DFT results

- h-boron nitride, Va$_{N}$-Va$_{B}$ complex, at the measured lattice, charge -1, spin 1/2, about C2v symmetry, nucleus: B with 3 N at 1.39 to 1.47 Å, 1.39 Å from the atom with the most spin, mean of 2 alike: DD-PBE0 on HSE06 geometries isotropic component of the boron-11 hyperfine interaction -8.63 MHz, dipolar hyperfine coupling T of ¹¹B (A∥ = a$_{iso}$ + 2T) 3.33 MHz, C$_Q$(¹¹B) 3.62 MHz, local spin population from Voronoi analysis -0.004 electrons